MnVO4 in Pmn21, (100) surface, 4.3 Å film by DFT-PBE -> net magnetization 0.67 μB per atom